Computed values

Mo-Cu-Al compound Mo5CuAl2 (space group P-4m2), neutral vacant copper site, 32-atom simulation cell by hybrid DFT (HSE06) → density of states within about 0.4 eV of the Fermi level 0.423 states/eV per atom
LaGa2SiGe (space group P3m1) by vdW-DF-C09 → density of states within about 0.4 eV of the Fermi level 0.353 states/eV per atom
Y-Co-Sn compound Y6CoSn2 (space group P31m) by hybrid DFT (HSE06) (remark: doubtful: the average over energy may be far from the value at the Fermi level itself, and can even change the other way) → density of states within about 0.4 eV of the Fermi level 0.862 states/eV per atom
SrMo2Si2C (space group P4/mmm), P substituting for C, 1 in 4 by hybrid DFT (HSE06) → density of states within about 0.4 eV of the Fermi level 0.316 states/eV per atom
BaMgZnGa2 (space group I-4m2) by hybrid DFT (HSE06) → density of states within about 0.4 eV of the Fermi level 0.377 states/eV per atom
Ti-W-Rh-Co compound TiWRh3Co3 (space group P-4m2), neutral tungsten-on-cobalt antisite (next to 2 Co, 6 Rh, 2 Ti and 2 W), 32-atom simulation cell by HISS → density of states within about 0.4 eV of the Fermi level 0.319 states/eV per atom
gupeiite (Fe3Si), silicon-site indium, 25% In substitution by HISS → density of states within about 0.4 eV of the Fermi level 0.366 states/eV per atom, spin polarisation near the Fermi level -47.82 %, net spin moment of the cell 34.67 μB, largest spin moment on one atom 3.072 μB
Ti-Rh-Al compound Ti6Rh7Al16 (space group Fm-3m), neutral aluminum-on-rhodium antisite (site 1 of 2), 29-atom simulation cell by DFT (r2SCAN) → density of states within about 0.4 eV of the Fermi level 0.349 states/eV per atom